When a (100)-oriented surface of Hf$_{4}$PtCd (space group C2/m) (t$_{film}$ = 5.6 Å) is calculated with r²SCAN (remark: doubtful: it includes the strain energy of another functional's geometry), the specific surface energy is 2.81 J/m².
When the (001) surface of YO (space group Fm-3m) (14.5 Å film) is calculated with SevenNet-0 (machine-learned potential), the specific surface energy is 0.67 J/m².